Simulation summary

| compound | method | result |
|---|---|---|
| interstitial B inside the layer in free-standing monolayer 2H-WSe2 | HSE | thermodynamically stable charge state with the Fermi level at mid-gap 0.00 e; largest stable q (signed) 1 e; minimum stable charge state -1 e |
| Al on S's site in free-standing monolayer 2H-MoS2 | rev-vdW-DF2 | thermodynamically stable charge state with the Fermi level at mid-gap 0.00 e |
| Au_S in free-standing monolayer 2H-WS2 | r²SCAN+rVV10 | thermodynamically stable charge state with the Fermi level at mid-gap 0.00 e |